{"compound": "a-InGaZnO₄ at a low density of 5.53 g/cm³", "system": "O atom (neighbours Ga at 1.81 Å (which has 5 O), Zn at 1.93 Å (4 O), Zn at 1.96 Å (4 O); 3.48 Å from the defect) at an O vacancy holding one H (charge +1; as H on metal; the missing O was bonded to 1 Ga and 3 Zn; nearest metals Ga at 1.9 Å, Zn at 2.1 Å, Zn at 2.7 Å, Zn at 3.3 Å and Zn at 3.4 Å)", "method": "HSE06 on r2SCAN geometries", "remark": "such values missed their lab check; a learned potential made the glass", "quadrupole coupling C_Q of ¹⁷O [MHz]": -3.75, "field-gradient asymmetry η": 0.84}